| Compound | Symmetry | Case | Method | Result | experiment |
|---|---|---|---|---|---|
| MoHfBa2O6 | #123 | - | HSE | volume per atom 13.9 Å^3/atom | - |
| Sn2InKS6 | #12 | - | HSE | calculated Eg (direct) 2.72 eV | - |
| Ce2Ir3Si5 | Ibam | - | r²SCAN | formation energy -1.04 eV per atom | - |
| Bi3YbCaLi5 | #107 | - | r²SCAN+rVV10 | volume per atom 22.8 Å^3/atom | - |
| NiBeSi | P4/nmm | - | r²SCAN | crystal density 5.02 g cm⁻³; atomization energy per atom 4.56 eV per atom; N(EF) 0.282 per eV per atom | - |
| GaCoSr2O5 | #9 | - | r²SCAN+U | crystal density 5.28 g cm⁻³; decomposition energy ΔEd (compound minus competing phases) 3 meV per atom | - |
| NpB2 | #191 | - | r²SCAN | crystal density 12.37 g cm⁻³; decomposition energy ΔEd (compound minus competing phases) -57 meV per atom; atomization energy per atom 6.13 eV per atom; N(EF) 0.59 per eV per atom | density = 12.47 g/cm³ (hexagonal, theoretical density from lattice) |
| MgMnGe | P4/nmm | - | r²SCAN+rVV10 | calculated E_gap 0.00 eV | - |
| half-Heusler LiCdP | F-43m | - | r²SCAN+rVV10 | calculated E_gap 1.12 eV | band gap = 1.3 eV (half-Heusler) |
| In2PtCl6 | #225 | - | r²SCAN+rVV10 | volume per atom 25.2 Å^3/atom | - |
| FeVF6 | R-3 | start: HSE06 | spin-polarised G0W0 from HSE06 | HSE06+G0W0 offset of the lowest empty d level above the conduction band minimum 0.00 eV | - |
| Fe3CoO6 | #1 | - | r²SCAN+U | crystal density 4.95 g cm⁻³ | - |
| CdKAs | #194 | - | r²SCAN+rVV10 | volume per atom 28.9 Å^3/atom | - |
| Al2Cs2S3I2 | #215 | - | GGA-PBE | volume per atom 45.1 Å^3/atom | - |
| PbAu2S2 | P41212 | - | r²SCAN+rVV10 | net magnetization 0.00 μ_B/atom | - |
| PtV2 | #139 | - | GGA-PBE | crystal density 11.55 g cm⁻³; decomposition energy ΔEd (compound minus competing phases) 204 meV per atom; atomization energy per atom 5.71 eV per atom; N(EF) 1.75 per eV per atom | - |